1. 3C-SiC [F-43m], Mo on C's site, charge +2, Mo relaxed off the site, no free-carrier scattering, 1e20 defects/cm³: HSE06 (partly with r2SCAN force constants) + T-matrix and Boltzmann transport (remark: the same calculation in r2SCAN missed its lab check on dopants that give free carriers; from a small supercell, whose images affect the defect strongly) average phonon-defect relaxation rate 1/τ at 2 THz, mass mismatch only 0.72 ns⁻¹, average phonon-defect relaxation rate 1/τ at 3 THz, mass mismatch only 5.3 ns⁻¹, average phonon-defect relaxation rate 1/τ at 4 THz, mass mismatch only 31 ns⁻¹, average phonon-defect relaxation rate 1/τ at 6 THz, mass mismatch only 350 ns⁻¹, average phonon-defect relaxation rate 1/τ at 8 THz, mass mismatch only 95 ns⁻¹, average phonon-defect relaxation rate 1/τ at 12 THz, mass mismatch only 67 ns⁻¹